First-principles data

[DD-r2SCAN] 4H-SiC, Cl–As defect pair (Cl_C–As_Si), at h-C and h-Si lattice sites, total magnetization 0 μB for q = 0 and 1 μB for q = -1 (remark: a lower electronic state was found; depends on the cell's size; such values missed their lab check): relaxation energy (charge 0, from the geometry of charge -1) = 0.71 eV, Huang Rhys factor (charge 0, from the geometry of charge -1) = 12, effective phonon energy (charge 0, along the 0/-1 configuration coordinate) = 55 meV, relaxation energy (charge -1, from the geometry of charge 0) = 0.54 eV, Huang Rhys factor (charge -1, from the geometry of charge 0) = 10, effective phonon energy (charge -1, along the 0/-1 configuration coordinate) = 48 meV
[hybrid DFT (HSE06)] Si, F–Zn defect pair (F_i–Zn_Si), net spin moment: 2 μB for charge +1, 1 μB for charge 0 (remark: the spin is unsure; from an extrapolated curve; such values missed their lab check): relaxation energy (charge +1, from the geometry of charge 0) = 0.15 eV, Huang Rhys factor (charge +1, from the geometry of charge 0) = 11
[hybrid DFT (HSE06)] monoclinic ZrO2, Tc at the Zr position, net spin moment: 1 μB for charge -2, 2 μB for charge -3 (remark: the spin is unsure; a lower electronic state was found; one charge is never the lowest (negative U); such values missed their lab check): relaxation energy (charge -2, from the geometry of charge -3) = 1.78 eV
[DFT (r2SCAN)] diamond (C), vacancy–Al defect pair (V_C–Al_C), net spin moment: 1 μB for charge -2, 0 μB for charge -3 (remark: an unsure charge correction; from an extrapolated curve; such values missed their lab check): relaxation energy (charge -2, from the geometry of charge -3) = 0.03 eV, Huang Rhys factor (charge -2, from the geometry of charge -3) = 0.31